| Formula | Case | Functional | Result |
|---|---|---|---|
| Hf in place of one Si atom 3.3 Å below the Ni/Si-terminated NiSi(010) surface | axes b < a < c | rev-vdW-DF2 | Hf z-coordinate relative to the top atoms of the clean slab (positive towards vacuum) -3.09 angstrom; off-site displacement of Hf 0.44 angstrom; Hf–Ni nearest-neighbour distance 2.49 angstrom; Hf–Si nearest-neighbour distance 2.77 angstrom; net Bader charge of Hf 1.48 e; maximal displacement magnitude among host atoms 0.69 angstrom |
| Hf in place of one Sc atom 2.6 Å below the Sc-terminated ScSi(010) surface | axes c < a < b | rev-vdW-DF2 | Hf z-coordinate relative to the top atoms of the clean slab (positive towards vacuum) -2.61 angstrom; off-site displacement of Hf 0.02 angstrom; Hf–Si nearest-neighbour distance 2.74 angstrom; Hf–Sc nearest-neighbour distance 3.18 angstrom; net Bader charge of Hf 1.12 e; maximal displacement magnitude among host atoms 0.03 angstrom |